Computed values

When a surface Ta atom (bonded to 5 N, and to Cl of the adsorbate; 0.6 Å below the adsorbate-free surface's top heavy atom; one of 4 alike) beside reacted SnCl4 (split into Cl2Sn (on Ta) and 2 × Cl (on Ta)) on bare cubic TaN(100), distorted (coverage 0.65 per nm²) is calculated with PBEsol ΔSCF on r²SCAN+rVV10 geometries (remark: its lab check passed, but had no case like this; the thin slab distorts; the surface is metastable, as it has a lower form; the slab is probably too thin, so it may be 0.4 eV off; its calibration, in a metal, may not carry over; other products may be lower), the EB(Ta 4f7/2) (EF = 0, calibrated to one experimental line) is 23.86 eV.

When a surface Ta atom (bonded to 10 Ta, and to B of the adsorbate; level with the adsorbate-free surface's top heavy atom; Ta-Ta 2.80 to 3.33 Å, Ta-adsorbate B 2.72 Å) beside reacted BCl3 (split into BCl (on Ta) and 2 × Cl (on Ta)) on bare Ta(110) (coverage 0.81 per nm²) is calculated with r²SCAN ΔSCF on r²SCAN+rVV10 geometries (remark: its lab check passed, but had no case like this; other products may be lower), the EB(Ta 4f7/2) (EF = 0, calibrated to one experimental line) is 22.02 eV, the ΔBE(Ta 4f7/2) vs. the substrate peak is 0.45 eV, the initial-state Ta 4f7/2 chemical shift referenced to the substrate signal is 0.57 eV and the screening component of the substrate-referenced tantalum 4f7/2 binding-energy shift is -0.12 eV.